DFT results

HSE06 predicts that rhombohedral CsPt2Se3 in R-3m, #166 has a computed band gap of 1.8 eV.
r2SCAN gives cubic ZrPtSi in F-43m, #216 an E_form of -1.1 eV/atom.
r2SCAN predicts that tetragonal CsAgBi3 in I4mm, #107 has an E_form of -0.2 eV/atom.
r2SCAN gives hexagonal ZrNi3 in P6_3/mmc, #194 a density of 8.66 g/cm³, an E_hull (compound itself excluded from the hull) of -31 meV/atom, an E_coh of 5.35 eV/atom and a Fermi-level density of states of 0.18 per eV per atom.
G0W0 with the Wannier-Mott model (from r²SCAN) predicts that Na2MgSnS4 in P2/m (remark: estimated for the indirect exciton, with the direct one at 2.30 eV, and with the binding by the Wannier-Mott model) has a computed optical band gap (G0W0-BSE) of 2.14 eV.
r2SCAN gives rhombohedral K3TlF4 in R3m, #160 a density of 4.21 g/cm³, an E_hull (compound itself excluded from the hull) of 17 meV/atom and an E_coh of 3.67 eV/atom.
PBE gives TiRuBe2 in Fm-3m a computed band gap of 0.0 eV.
r2SCAN gives Ca2C in Pnma a density of 2.68 g/cm³, an E_hull (compound itself excluded from the hull) of 425 meV/atom and an E_coh of 3.66 eV/atom.
PBEsol predicts that trigonal SrCa2Bi2 in P-3m1, #164 has a density of 5.28 g/cm³.
r2SCAN gives cubic Hg3O2Cl2 in I2_13, #199 an E_form of -0.5 eV/atom.
G0W0 with spin-orbit coupling predicts that rhombohedral Ra2P2Se6 in R-3m, #166 has a computed band gap of 2.3 eV.
r²SCAN+rVV10 predicts that tetragonal La2RhBi4 in P-4m2, #115 has a magnetic moment per atom of 0.0 Bohr magnetons per atom.